First-principles data

1. amorphous oxide of In and Ga in the atomic ratio 1:1, Ga atom (bonded to 4 O; 3.67 Å from the defect) at an O vacancy holding one H (charge -1; as H on metal; the missing O was bonded to 2 In and 1 Ga; nearest metals Ga at 1.9 Å, In at 2.3 Å, In at 2.5 Å, In at 3.6 Å and Ga at 3.7 Å): r2SCAN (remark: such values missed their lab check; a learned potential made the glass; it may ionize in a larger cell; metals trap two of the electrons, and in HSE06 such forms are almost never as stable as charge +1) gallium-71 quadrupolar coupling C_Q 18.0 MHz, quadrupolar asymmetry 0.74
2. amorphous oxide of Ga and Zn in the atomic ratio 5:1, Ga atom (bonded to 4 O at 1.81 to 1.87 Å) (the 2nd highest in coupling of 3 such), non-defective cell, melt-quench realization 5: r2SCAN (remark: such values missed their lab check; a learned potential made the glass; the sign means little, as η is near 1) gallium-71 quadrupolar coupling C_Q -7.0 MHz, quadrupolar asymmetry 0.90